With r2SCAN on HSE06 geometries, we obtain for Au at an interstitial site in 4H-silicon carbide (P6_3mc) (4H polytype, charge 0, spin 1/2, about C1 symmetry, nucleus: Si with 4 C at 1.81 to 1.90 Å, 2.69 Å from the atom with the most spin) (remark: this charge is never the stable one; the isotropic part lacks core polarization) an isotropic hyperfine interaction with the ²⁹Si nucleus of -17.4 MHz and an anisotropic ²⁹Si hyperfine constant b (A∥ = a + 2b) of -0.52 MHz.

With r2SCAN on HSE06 geometries, we obtain for a W substitutional in silicon (Si) (charge -1, spin 1/2, about D2d symmetry, nucleus: Si with 4 Si at 2.35 to 2.36 Å, 7.71 Å from the atom with the most spin, mean of 4 alike) (remark: the isotropic part lacks core polarization) an isotropic hyperfine interaction with the ²⁹Si nucleus of -3.03 MHz and an anisotropic ²⁹Si hyperfine constant b (A∥ = a + 2b) of -0.21 MHz.